Calculated properties

clean InP(110), Cl atom (in ClH2Si; bonded to Si) of reacted SiH2Cl2 (split into ClH2Si (on P) and Cl (on In)), at a coverage of 0.68/nm²; r2SCAN+rVV10 (remark: other products may be lower); Cl-Si bond distance: 2.09 Å; vertical distance above the highest heavy atom of the adsorbate-free surface: 1.5 Å
bare Rh(111) slab, Cl atom (in Cl2Si; bonded to Si, and to Rh of the surface) of reacted SiHCl3 (split into Cl2Si (on Rh), H (on Rh) and Cl (on Rh)), at a coverage of 1.01/nm²; r2SCAN+rVV10 (remark: other products may be lower); Cl-Si bond distance: 2.16 Å; bond length between adsorbate Cl and surface Rh: 2.52 Å; vertical distance above the highest heavy atom of the adsorbate-free surface: 2.6 Å
bare Ta(110) slab, Cl atom (in ClSi; bonded to Si) of reacted SiCl4 (split into ClSi (on Ta) and 3 × Cl (on Ta)), at a coverage of 0.81/nm²; r2SCAN+rVV10 (remark: other products may be lower); Cl-Si bond distance: 2.07 Å; vertical distance above the highest heavy atom of the adsorbate-free surface: 3.9 Å
bare monoclinic-phase ZrO2 (-111) substrate, Cl atom (in CH3Cl2Si; bonded to Si, and to Zr of the surface; one of 2 alike) of reacted SiMeCl3 (split into CH3Cl2Si (on O and Zr) and Cl (on Zr)), at a coverage of 0.75/nm²; r2SCAN+rVV10 (remark: other products may be lower); Cl-Si bond distance: 2.09 Å; bond length between adsorbate Cl and surface Zr: 3.03 Å; vertical distance above the highest heavy atom of the adsorbate-free surface: 1.7 Å
bare monoclinic HfO2(001), Cl atom (bonded to Si, and to 2 Hf of the surface; one of 2 alike) of intact adsorbed Si2Cl6, coverage 0.95 per nm²; r2SCAN+rVV10 (remark: the surface is metastable, as it has a lower form; at best metastable, as a reacted form is lower); Cl-Si bond distance: 2.22 Å; length of the shortest bond from chlorine to surface hafnium: 2.70 Å; maximum Cl–Hf bond distance to the substrate: 2.98 Å; vertical distance above the highest heavy atom of the adsorbate-free surface: 1.2 Å
α-quartz SiO2(0001) with 9.7 geminal silanols per nm², Cl atom (bonded to Si; one of 2 alike) of intact adsorbed SiCl2, coverage 0.70 per nm²; r2SCAN+rVV10; Cl-Si bond distance: 2.15 Å; vertical distance above the highest heavy atom of the adsorbate-free surface: 1.8 Å
hydroxylated anatase TiO2(001) at a terminal OH coverage of 4.7 nm⁻², Cl atom (bonded to Si) of intact adsorbed Si(nPr)Cl3, at a coverage of 0.78/nm²; r2SCAN+rVV10 (remark: the real surface's full reconstruction is left out); Cl-Si bond distance: 2.05 Å; vertical distance above the highest heavy atom of the adsorbate-free surface: 2.1 Å